## Pb4S2TeSe (Pm)
rVV10 results
mean distance from the Pb site to its 3 nearest neighbours: 3.017 Å

## Pb4SSe2Te (Pm)
rev-vdW-DF2 results
mean distance from the Pb site to its 3 nearest neighbours: 3.020 Å

## PbGeSSe (Pm)
rev-vdW-DF2 results
mean distance from the Pb site to its 3 nearest neighbours: 2.927 Å